First-principles data

crystal & symmetry & functional & transverse sound velocity v$_{t}$ of the polycrystalline aggregate [km s⁻¹] & elastic-constant Debye temperature T$_{D}$ [K] \\
\hline
Ga1 Hg1 In1 Te4 & I$\bar{4}$ & PET-OMAD-S (machine-learned potential) & 1.506 & 156.7 \\
ordered HgTe$_{0.25}$Se$_{0.75}$ & P$\bar{4}$3m & SevenNet-l3i5 (machine-learned potential) & 1.262 & 132.8 \\
Al4 Cd1 Cu1 O8 & F$\bar{4}$3m & SevenNet-0 (machine-learned potential) & 3.361 & 517.4 \\
ordered Li$_{4}$Si$_{0.5}$Ge$_{0.5}$O$_{4}$ & Amm2 & rigid-ion Morse (force field) & 3.932 & 619.8 \\
C5 Hf8 N1 & C222 & PET-OMat-S (machine-learned potential) & 3.129 & 427.7 \\
Cu2 Fe4 Ni1 Pt1 & Amm2 & PET-OMat-S (machine-learned potential) & 2.540 & 367.3 \\
Al1 Ga2 Li3 O1 S5 & Cm & SevenNet-0 (machine-learned potential) & 2.962 & 391.0 \\
PbSbAsO6 & P312 & DFT (r2SCAN) & 2.827 & 392.8 \\
Al1 N3 Sc2 & C2/c & DFT-PBEsol & 6.152 & 929.0 \\
Ba3 Bi2 Na3 P1 & P$\bar{6}$ & SevenNet-l3i5 (machine-learned potential) & 1.689 & 172.0 \\
ordered AgMg$_{2}$GaSe$_{1.5}$S$_{2.5}$ & P1 & PET-MAD-S 1.6 (machine-learned potential) & 2.215 & 259.1 \\
ordered Mg$_{0.75}$Zn$_{0.25}$F$_{2}$ & Immm & SevenNet-l3i5+D3(BJ) (machine-learned potential) & 3.603 & 533.6 \\
Al3 Co1 & Pm$\bar{3}$m & EAM (force field) & 3.468 & 465.9 \\
Cs5Sr2Bi2Sb & I4mm & PET-OMat-S+D3(BJ) (machine-learned potential) & 1.315 & 118.8 \\
ordered Si$_{0.125}$Ge$_{0.875}$ & P$\bar{4}$3m & PET-MAD-S 1.6 (machine-learned potential) & 2.829 & 330.9 \\
C4 Si1 Ta3 & P$\bar{4}$3m & MACE-MPA-0 (machine-learned potential) & 2.228 & 319.0 \\
Si3Ge5 & P-43m & GFN1-xTB (tight binding) & 3.084 & 357.7 \\
Ta2Nb4O15 & Cm & MACE-MPA-0 (machine-learned potential) & 2.318 & 326.9 \\
ordered MgAl$_{0.5}$In$_{0.5}$ & P2/m & DFT-PBEsol & 2.400 & 289.1 \\
ordered HfSi$_{0.5}$Ge$_{0.5}$O$_{4}$ & C222 & SevenNet-l3i5 (machine-learned potential) & 3.047 & 445.1 \\
ordered CdZnSn$_{0.5}$Ge$_{0.5}$O$_{4}$ & Pmm2 & DFT-PBEsol & 2.529 & 366.7 \\
Lu3 O3 S3 Y1 & Pm & MACE-MPA-0 (machine-learned potential) & 2.101 & 261.8 \\
Ti2WSi2Ge4 & C2 & PET-OMAD-S (machine-learned potential) & 3.639 & 489.4 \\
ordered TiSn$_{0.5}$Ge$_{0.5}$O$_{4}$ & Immm & DFT (r2SCAN) & 4.588 & 693.9 \\